## CoRuPd2Si2 [P-4m2]
HSE12s results
remark: doubtful: the cell and its end members may not have kept one structure
energy of mixing from CoPdSi and RuPdSi in the P4/nmm structure: -296.0 meV/atom

## Co3RuPd4Si4 [I-42m]
PET-OMat-S (machine-learned potential) results
remark: doubtful: the cell and its end members may not have kept one structure
energy of mixing from CoPdSi and RuPdSi in the P4/nmm structure: 4.080 meV/atom